DFT results

Q: What does PBEsol give for Sr₂SnMg₂Se₅ (I4mm, #107)?
A: The theoretical band gap is 0.56 eV.

Q: What does HSE06+D3(BJ) give for P₂Br₃I₃ (P6̄, #174) (under 3 GPa pressure)?
A: The theoretical band gap is 0.00 eV.

Task: estimate the HSE06 result for SnZn₂SeTe₂ (P3m1, #156).
Answer: theoretical band gap 0.79 eV

Task: estimate the MS1 result for Bi12ZrO20 (I23).
Answer: theoretical band gap 2.55 eV

Q: What does HSE06 give for Ga₂Al₂B₃As₇ (R3m, #160)?
A: The theoretical band gap is 0.95 eV.

As measured, unstrained Ta2Si (I4/mcm) has a band gap of 0 eV (metallic, no gap).
Q: What does HSE06 give for ditantalum silicide (Ta₂Si) (I4/mcm, #140) (uniaxially strained by +0.8% along [100])?
A: The theoretical band gap is 0.00 eV.

Q: What does LC-ωPBE give for LuScCu₂O₂Se₂ (P4mm, #99) (under 20 GPa pressure)?
A: The theoretical band gap is 7.37 eV.

Task: estimate the HSE06 result for KNaThCl₆ (Cm, #8) (constrained to the KNaPuCl₆ lattice).
Answer: theoretical band gap 6.50 eV

Task: estimate the r²SCAN+rVV10 result for Mg₂YTaO₆ (R3, #146).
Answer: theoretical band gap 4.95 eV

Task: estimate the PBE0 result for In₆PAs₅ (R3, #146).
Answer: theoretical band gap 1.16 eV

Task: estimate the BEEF-vdW result for Ti₂Zr₂O (P4/mmm, #123).
Answer: theoretical band gap 0.00 eV

Task: estimate the HSEsol+SOC result for C₆H₅I₂N (P2₁2₁2₁, #19).
Answer: theoretical band gap 3.72 eV

Q: What does TM give for Cr₂Te₂ClI (Pmm2, #25)?
A: The theoretical band gap is 0.00 eV.

Task: estimate the HSE06 result for CuAgAl₂S₃Te (Pm, #6).
Answer: theoretical band gap 1.16 eV

Task: estimate the HSE06 result for RbPbRhF6 (F-43m) (at 6 GPa).
Answer: theoretical band gap 4.36 eV

As measured, InS (orthorhombic, Pnnm) at ambient pressure has a band gap of 2.07 eV (4.2 K).
Task: estimate the HSE06 result for InS (F-43m) (at 1.5 GPa).
Answer: theoretical band gap 0.00 eV